Rb₂HgPaCl₆ in R3 by r²SCAN+rVV10 shifted to the HSE06 gap => static index of refraction (electronic only) 1.59, ε∞ 2.54, real refractive index (589 nm) 1.61, zero-frequency electronic birefringence Δn(0) 0.002, birefringence value (Δn) at λ = 589 nm 0.003, constringence 40
MnFe₂AlC in C2/m by DFT-r2SCAN => minimum iron–carbon bond distance d_min 1.92 Å, minimum manganese–carbon bond distance d_min 1.95 Å, minimum manganese–aluminum bond distance d_min 2.64 Å
Sr₂MgZn₂ in C2/c by DFT-r2SCAN => Bader volume averaged over Sr sites 23.2 Å³, Bader volume averaged over Mg sites 21.5 Å³, Bader volume averaged over Zn sites 38.6 Å³
Sr₇TiN₆ in Pbcn by DFT-r2SCAN => principal EFG component Vzz at the Ti site 2.06 ×10²¹ V/m², (Vxx − Vyy)/Vzz at the Ti site 0.14, magnitude of the Ti quadrupole coupling constant 12.3 MHz, highest zero-field quadrupole resonance frequency of the Ti nuclei 2.63 MHz
Rb₂YbBr₄ in I4/mmm by r²SCAN+rVV10 => number of 4p electrons per rubidium atom in filled states 6.0, band center ε_4p − E_VBM of occupied Rb states -13.45 eV, number of 5d electrons per ytterbium atom in filled states 1.3, number of 4f electrons per ytterbium atom in filled states 13.9, band center ε_4f − E_VBM of occupied Yb states -0.08 eV, number of 4p electrons per bromine atom in filled states 5.5
Cu9ZnAl2 in P4/mmm by DFT-r2SCAN => hyperbolic spectral bandwidth Δ(ħω) 0.00 eV, ⟨ε2^inter⟩ (800–2500 nm) 13
CsCaTiBr6 in C2 by r²SCAN+U+rVV10 => electron effective mass m* 16.00 m_e
LiMgWF6 in P-31c by r²SCAN+U => calculated minimum direct band gap 4.25 eV, calculated electronic band gap Eg with SOC included 4.14 eV
SrLaSn in P63/mmc by DFT-r2SCAN => shear modulus 19.2 GPa, Young modulus 49.5 GPa, Poisson's ratio (μ) 0.29, ρ_calc 5.67 g/cc, modulus of hydrostatic compression 39.2 GPa, universal elastic anisotropy (AU) 0.79
ScPdAs in P6̄2m by DFT-r2SCAN => avg. Bader charge (Sc) 1.62 e, avg. Bader charge (Pd) -0.59 e, avg. Bader charge (As) -1.03 e
FeCo₂Ga₄ in I4/mmm by DFT-r2SCAN => plasma frequency 2.89 eV, r.m.s. Fermi speed 3.71 ×10⁵ m/s, resistivity–mean free path product (ρλ) 25.1 ×10⁻¹⁶ Ω m², lowest free-carrier plasma energy 2.81 eV, largest principal plasma frequency 2.94 eV, product of bulk resistivity and mean free path (ρ0λ) along the optimal axis 23.3 ×10⁻¹⁶ Ω m²
C14H13NO7 in P21 by r²SCAN+rVV10 shifted to the HSE06 gap => threshold energy for direct absorption of 1 per micrometer 3.45 eV, calculated E_onset − Eg 0.06 eV, threshold energy for direct absorption of 10 per micrometer 3.45 eV, optical absorption coefficient for vertical transitions at a wavelength of 589 nm 0.00 per μm, ideal solar cell efficiency for a 0.5 μm thick absorber with direct absorption only 1.4 %
Li₂SrNbF₈ in I4̄ by DFT-r2SCAN => magnitude of the Nb quadrupole coupling constant 116 MHz, highest zero-field quadrupole resonance frequency of the Nb nuclei 19.3 MHz
Pd₈CuBi₂ in C2/m by DFT-r2SCAN => R at λ = 450 nm 52 %, R at λ = 550 nm 58 %, R at λ = 633 nm 61 %, R at λ = 650 nm 61 %
AgAu₈Zn₆ in R3̄ by DFT-r2SCAN => avg. Bader charge (Ag) 0.02 e, avg. Bader charge (Au) -0.45 e, avg. Bader charge (Zn) 0.60 e
VNi₁₂In₃ in P4/mmm by DFT-r2SCAN => number of 5p electrons per indium atom in filled states 2.5, occupied In 5p band centre relative to EF -4.07 eV
HgCdBr4 in P-4m2 by r²SCAN+rVV10 => electron effective mass for density of states calculations 0.32 m_e, effective DOS Nc (T = 300 K) 4.5e+18 cm^-3, energy separation between the two lowest conduction bands 1.68 eV, hole mass 1.7 m_e, mh* (DOS) 2.7 m_e, effective density of states for holes at T = 300 K 1.1e+20 cm^-3
SrCoSi₂ in R3̄m by DFT-r2SCAN => calculated band gap 0.00 eV
C₁₀H₁₄N₂O₆ in C2 by r²SCAN+rVV10 shifted to the HSE06 gap => threshold energy for direct absorption of 1 per micrometer 4.46 eV, calculated E_onset − Eg 0.02 eV, threshold energy for direct absorption of 10 per micrometer 4.46 eV, optical absorption coefficient for vertical transitions at a wavelength of 589 nm 0.00 per μm, ideal solar cell efficiency for a 0.5 μm thick absorber with direct absorption only 0.0 %
Y4AsPSe2 in P2/m by DFT-r2SCAN => imaginary dielectric function ε2 (interband only) at 3 eV 5.6, imaginary dielectric function ε2 (interband only) at 5 eV 8.0
La₆In₂Sb in P6̄2m by DFT-r2SCAN => Curie–Weiss temperature 629 K
W₂Rh₉Pt in P4/mmm by DFT-r2SCAN => minimum tungsten–rhodium bond distance d_min 2.62 Å, minimum Rh–Rh interatomic distance 2.68 Å, minimum rhodium–platinum bond distance d_min 2.72 Å
Ca₆Cu₂Sn₇ in C2/m by DFT-r2SCAN => bare Drude plasma energy 3.55 eV, minimum Drude plasma frequency over polarization directions 0.91 eV, lowest plasmon energy 12.53 eV, fraction of incident sunlight absorbed by an opaque specimen 49 %, visible light transmission (VLT) through a 10 nm film 26 %, hyperbolic spectral bandwidth Δ(ħω) 0.43 eV
In₄AlS₆ in Cc by r²SCAN+rVV10 => shear modulus 13.0 GPa, Young modulus 34.8 GPa, Poisson's ratio (μ) 0.33, ρ_calc 4.05 g/cc, modulus of hydrostatic compression 34.2 GPa, universal elastic anisotropy (AU) 0.69